Computed values

Formula  Symmetry  Case  Method  Remark  Result
ferroelectric orthorhombic (Pca2_1) Hf0.5Zr0.5O2(001) sandwiched between RhAl(110) electrodes under short-circuit conditions  -  8 cation planes thick, ordered alloy, CsCl-type RhAl strained to fit the film, abrupt single-domain model, polarization counted from cubic fluorite, polarized from bottom to top, with one O moved from the film's outermost layer into the electrode at the top interface, one per 79 Å², neutral cell  PBEsol with a finer k-mesh on r²SCAN+rVV10 geometries  not checked against measurements; an electrode reconstructed; the defect is spread over several sites; an unfinished lab check has two electrodes in the wrong order  O transfer energy from the film into the electrode 2.97 eV
conversion of [Sn(OH)6]²⁻ and H3PO4 to [Sn(HPO4)(OH)4(H2O)]²⁻ and H2O in the aqueous phase  -  ligand, in any protonation state: phosphate  PBE0-D3(BJ)/SMD//B3LYP-D4 with 12 explicit outer waters  not checked against measurements, and ωB97M-V/SMD's mean absolute error on binding constants is 1.8 log units  log10(K_eq) at T = 25 °C 10.0
single Cu adatom at a close-packed step on the Mo(110) surface  -  -  transition-state theory on r²SCAN+rVV10  this method missed its lab check on barriers; the slab's magnetism may be an artefact  hopping rate per path for step descent at 25 °C 420 s⁻¹; hopping rate per path for step descent at 100 °C 34000 s⁻¹; hopping rate per path for step descent at 250 °C 5.1e+06 s⁻¹; hopping rate per path for step descent at 400 °C 8.2e+07 s⁻¹
pseudomorphic Zn/Hf(0001)  -  -  PBEsol  the same calculation in r2SCAN+rVV10 missed its lab check on wetting  per-atom energy of deposited monolayer 1 relative to the unstrained bulk metal (negative if the film wets the substrate) -0.22 eV; ΔE_f (ML 2) per atom vs. unstrained bulk metal 0.01 eV; ΔE_f (ML 3) per atom vs. unstrained bulk metal 0.03 eV; difference in surface energy between the 1 ML-covered and clean substrate, film atoms referenced to the bulk metal -0.41 J m-2; first-layer binding energy per atom with respect to isolated gas-phase atoms (positive if bound) 1.80 eV; energy of the substrate-capped first monolayer relative to the uncapped overlayer, per film atom 0.40 eV
gaseous Zr(NMe2)  -  name: (dimethylamido)zirconium  ωB97M-V without VV10//ωB97X-D3(BJ)  not checked against measurements; a ground state's spin is unsure  rotationally averaged electronic polarisability in the static limit 22.6 Å³
Al(N(CH3)2)F2 on the Al-terminated RuAl(100) surface  -  -  rev-vdW-DF2  -  length of the longest Al-F bond within the adsorbed species 1.83 Å
a-Si3N4 surface at coverages of 4.3 nm⁻² for NH2 and 4.3 nm⁻² for NH  -  Cl atom (bonded to Si; Cl-Si 2.04 Å; one of 4 alike) of intact adsorbed Si2Cl6, coverage 0.86 × 10¹⁴ cm⁻²  r²SCAN+rVV10  one small patch, and a learned potential made the glass; the surface is metastable, as it has a lower form  height z (z = 0 at the top heavy atom of the adsorbate-free surface) 3.7 Å
layered hexagonal AlN doped with 33.3 cat% Lu, held flat  -  in-plane lattice fixed to that of wurtzite (0001) at 0% biaxial strain, one Al32Lu16N48 special quasirandom structure  LDA  not checked against measurements  cell parameter a 3.290 Å; c-axis lattice parameter 4.603 Å
zinc blende SiGe  #216  B–vacancy defect pair (B_Si–V_Si), an ordered alloy, charge -1, spin 1, about Cs symmetry, nucleus: Ge with 3 Si at 2.42 to 2.43 Å, 3.54 Å from the atom with the most spin, mean of 2 alike  r²SCAN on HSE06 geometries  the isotropic part lacks core polarization  isotropic component of the germanium-73 hyperfine tensor -95.0 MHz; uniaxial part (A∥ − A_iso)/2 of the Ge-73 hyperfine tensor -6.87 MHz
gaseous ZnEt2(SMe2)  -  name: (dimethyl sulfide)diethylzinc  ωB97M-V//ωB97X-D3(BJ)  not checked against measurements; more diffuse functions might bind the anion more; the ion is at best metastable; a dipole-bound anion wouldn't show in this basis  EA_ad (anion is a loosely bound fragment complex) -0.55 eV
hydroxylated (-111) surface of monoclinic ZrO2, with 4.5 bridging OH groups per nm²  -  reaction O-H* + MoO2Cl2 → O-MoO2Cl* + HCl at a full inhibitor layer of butanethiol (bound by BuSH + OH* → C4H9S* + H2O; 3.0 per nm²), less one molecule per cell,, 1.33 nm² supercell  HSE06-D3(BJ)//r²SCAN+rVV10  not checked against measurements; from a constrained structure, not a true saddle; the products lie above the transition state  ΔE‡ relative to the separated reactants -1.12 eV; transition-state energy difference between the inhibited and uninhibited surfaces (inhibited − uninhibited, each at its best site) 1.21 eV
amorphous In-Ga-Zn oxide (In:Ga:Zn = 5:1:6)  -  In atom (neighbours O at 2.05, 2.07 and 2.12 Å; nearest metal Zn at 2.73 Å; 1.63 Å from the defect) with the most spin in its sphere at an O vacancy (charge +1; the missing O was bonded to 1 In and 3 Zn; nearest metals In at 1.6 Å, Zn at 2.0 Å, Zn at 2.2 Å, Zn at 2.6 Å and Zn at 3.0 Å)  HSE06 on r²SCAN geometries  not checked against measurements; a learned potential made the glass; this method's Ga and In couplings were 30 to 70% too small in two measured radicals; the isotropic part lacks core polarization; this form is never the stable one in HSE06  isotropic hyperfine constant A_iso of ¹¹⁵In 2854 MHz; ¹¹⁵In hyperfine coupling tensor principal component (smallest in magnitude) 2752 MHz; principal value of A(¹¹⁵In) with the second-largest magnitude 2757 MHz; largest-magnitude principal value of the ¹¹⁵In hyperfine tensor 3053 MHz
polar o-ZrO2 with 6.25% of the cations replaced by Sc and 1.56% of the O sites left vacant as compensation  -  no applied stress, random alloy modelled by one Zr30Sc2O63 SQS, single-domain, axis convention: 1 the longest axis, 3 parallel to P on the fluorite-referenced branch  HSE06  not checked against measurements  stiffness tensor element c11 341 GPa; stiffness tensor element c22 394 GPa; stiffness tensor element c33 396 GPa; stiffness tensor element c23 130 GPa; stiffness tensor element c13 100 GPa; stiffness tensor element c12 133 GPa
aqueous conversion of [Fe(C3H4N2)(OH)(H2O)4]⁺ (octahedral, quintet, ligand bound by 1 ring N, protonated at ring N) to [Fe(C3H4N2)(OH)(H2O)3]⁺ (trigonal bipyramidal, quintet, ligand bound by 1 ring N, protonated at ring N)  -  balanced by liquid water; ligand, in any protonation state: imidazole  ωB97M-V/SMD//B3LYP-D4 with no outer waters  not checked against measurements  Gibbs energy change under standard-state conditions at 25 °C -8.5 kJ mol⁻¹
gas-phase dissociative electron attachment e⁻ + P(vinyl)3 → P(vinyl)2 + C2H3⁻  -  -  PBE0-D3(BJ)//ωB97X-D3(BJ)  not checked against measurements  reaction threshold energy from thermochemistry at 0 K 2.49 eV
hydrogenated amorphous silicon carbonitride (SiCN:H) with 21% H (modelled as Si46N32C26H28)  -  one CO molecule  r²SCAN+rVV10  not checked against measurements; the glass is a bond-switching model; for the intact gas, which may also react with the glass; may be too low, as a cell with no path isn't counted; in some cells the gas reacts beyond the saddle  median of E_TS − E_gas for permeation over 3 cells (TS: highest point of the easiest path through the glass, gas: free-gas reference state) 1.38 eV; ZPVE-corrected permeation energy barrier (top of the easiest percolation path through the glass, free gas taken as zero, median over 3 cells) 1.45 eV
dissociation of an isolated RhI4 molecule into RhI3 and I⁻ upon capture of a free electron  -  -  PBE0-D3(BJ)//ωB97X-D3(BJ)  not checked against measurements; a ground state's spin is unsure  reaction threshold energy from thermochemistry at 0 K -1.42 eV
substitutional F at the Sc site 2.6 Å below the Al/Sc-terminated Al3Sc(111) surface  -  F does not stay on-site when relaxed  rev-vdW-DF2  this method missed its lab check on pure metals  formation energy of substitutional F on the Sc site relative to HF(g) − 1/2 H2(g) and Sc(s) 1.78 eV; ΔE_seg (this site minus the equivalent site at 4.9 Å depth) -0.49 eV
a free-standing (101) film of 5 cation layers cut from tetragonal (P42/nmc) Hf0.5Zr0.5O2  -  indexed on a 3.6 × 3.6 × 5.2 Å cell, Hf and Zr in alternate planes, with 6 H2O taken up on each face per 45 Å² cell  PBEsol on r²SCAN+rVV10 geometries  the same calculation in r2SCAN+rVV10 missed its lab check  surface energy σ (mean of both faces, relative to the crystal and free H2O at 0 K) -0.91 J m-2; adsorption energy per H2O relative to the bare film (negative if favorable) -0.999 eV
monoclinic HfO2  P21/c  Cr on Hf's site, charge -1, spin 3/2, about C1 symmetry, nucleus: Cr with 6 O at 1.92 to 2.23 Å, part of the defect and with the most spin  PBEsol on HSE06 geometries  transition-metal guests' couplings missed their lab check; the orbital term is left out, and may be large  ⁵³Cr isotropic HFCC a_iso 28.6 MHz; chromium-53 anisotropic hyperfine coupling T (A∥ = a_iso + 2T) -1.30 MHz
amorphous InGaZnO4 of low density (5.24 g/cm³)  -  O atom (neighbours In at 2.05 Å (which has 5 O), Zn at 2.06 Å (4 O), Zn at 2.06 Å (4 O), Zn at 2.09 Å (4 O)), defect-free, quenched sample 4, 1 eV broadening, energy scale calibrated to ZnO's measured peak  LAK with a full core hole on r²SCAN geometries  such values missed their lab check; a learned potential made the glass  onset energy of the oxygen K-edge NEXAFS spectrum at the 0.25 Mb level 531.05 eV; O K-edge XAS intensity-weighted average energy (IWAE, 528–548 eV) 538.11 eV; oxygen K-edge absorption peak energy (1st of 4 peaks) 534.2 eV; absorption peak position E_peak at the O K edge (peak 2 of 4) 535.6 eV; O K-edge photoabsorption peak location (no. 3 of 4) 541.7 eV; E_peak (O K-edge XAS, peak 4 of 4) 547.1 eV
pristine Cu(111)  -  reaction [I]* + Ru(EtCp)2 → EtCp* + [I]Ru(EtCp) (Ru(EtCp)2 = bis(ethylcyclopentadienyl)ruthenium) at a full inhibitor layer of iodoethane (bound by EtI → C2H5* + I*; 2.7 per nm²), less one molecule per cell,, 1.48 nm² slab cell, gas phase at 10 Pa  transition-state theory on optB88-vdW//r²SCAN+rVV10  not checked against measurements; an unconfirmed saddle; with estimated vibrations  log10 of the first-order rate constant for reaction of the adsorbed species, in s⁻¹, at 250 °C -4.5
gas-phase ion-pair formation e⁻ + Mo(MeCp)(CO)2(NO) → Mo(MeCp)(CO)2⁺ + NO⁻ + e⁻  -  -  B2GP-PLYP-D3(BJ)//ωB97X-D3(BJ)  not checked against measurements; a ground state's spin is unsure  reaction threshold energy from thermochemistry at 0 K 10.88 eV
gas-phase protolysis Mo(N(CH3)2)4 + HCl → Mo(N(CH3)2)3Cl + HN(CH3)2  -  -  ωB97M-V//ωB97X-D3(BJ)  this method missed its lab check on transition metals' reaction enthalpies  reaction enthalpy ΔH_r (298 K) -65.1 kJ mol⁻¹; Gibbs free energy of reaction at 100 °C and 1 bar -81.6 kJ mol⁻¹; Gibbs free energy of reaction at 200 °C and 1 bar -86.1 kJ mol⁻¹; Gibbs free energy of reaction at 300 °C and 1 bar -90.5 kJ mol⁻¹; Gibbs free energy of reaction at 400 °C and 1 bar -94.8 kJ mol⁻¹